Formula & Symmetry & System & Theory & Remark & Result \\
\hline
tetragonal ordered CdS0.5Se0.5 & No. 141 & (110)-oriented surface, 7.8 Å film & PBEsol & - & electron affinity χ 4.96 eV \\
rhombohedral ordered Cd0.4Zn0.6S0.6Se0.4 & No. 160 & - & PBEsol & - & V/N 22.6 Å3/atom \\
tetragonal Sr3SiO5 & No. 130 & Ag_Sr (6-fold site), 1 in 12 & r2SCAN & - & substitution energy 6.53 eV \\
orthorhombic PbTe2 & No. 58 & (001)-oriented surface, 9.5 Å film & HISS+SOC & doubtful: it includes the strain energy of another functional's geometry & surface energy γ 0.13 J/m2 \\
monoclinic ordered InGa0.5Al0.5Se3 & No. 15 & (110)-oriented surface, 8.7 Å film & GW (G0W0@r²SCAN) & - & calculated energy gap 3.10 eV \\
triclinic PdAg2GaF6 & No. 2 & (110)-oriented surface, 6.5 Å film & SevenNet-l3i5 (machine-learned potential) & - & surface energy γ 0.29 J/m2 \\
Sr2MgIn2 & P4/mbm & (100) surface, 11.9 Å film & r2SCAN & - & average distance from each atom to its closest neighbor 3.170 Å; separation of the film's two opposite outermost atomic planes 10.82 Å; closest atom–atom distance 2.964 Å \\
cubic Mo12NiPtGa2 & No. 202 & - & SevenNet-0 (machine-learned potential) & - & V/N 15.4 Å3/atom \\
HfZrSSe3 & - & neutral Se vacancy (site 1 of 3) in a sheet, 48-atom cell & r2SCAN & doubtful: the moment doesn't fit the electron count, so bands are partly filled on this k-mesh & total spin moment per cell 1.016 Bohr magnetons; maximum local spin moment 0.069 Bohr magnetons \\
monoclinic Ta7WC4 & No. 6 & Va_Ta^{0} (site 3 of 7), 24-atom cell & rMS-RPBEl & - & average DOS within approximately ±0.4 eV of the Fermi level 0.396 states/eV per atom \\
tetragonal AgBiF4 & No. 123 & - & HSE06 & - & lattice parameter a 3.971 Å; c-axis lattice parameter 5.908 Å; D_calc 7.003 g/cm3; average distance from each atom to its closest neighbor 2.412 Å; closest atom–atom distance 2.379 Å \\
Sc5Ir4In & P4/mmm & (101) surface, 9.2 Å film & HSE12 & doubtful: it includes the strain energy of another functional's geometry & surface energy γ 2.14 J/m2 \\